A surface Mo atom (bonded to 10 Mo, and to O of the adsorbate; 0.2 Å above the adsorbate-free surface's top heavy atom) beside intact adsorbed Hf(MeCp)2Me(OMe) on bare Mo(110) (coverage 0.65 per nm²) was studied in r²SCAN ΔSCF on r²SCAN+rVV10 geometries (remark: its lab check passed, but had no case like this; partly dissociated, with a bond stretched by over 18%; at best metastable, as a reacted form is lower), where its Mo 3d5/2 binding energy (referenced to the Fermi level, calibrated to one measured line) equals 228.02 eV, its Mo 3d5/2 binding energy shift relative to the substrate peak equals 0.13 eV, its initial-state Mo 3d5/2 chemical shift referenced to the substrate signal equals 0.27 eV and its Mo 3d5/2 final-state shift vs. the substrate line equals -0.14 eV.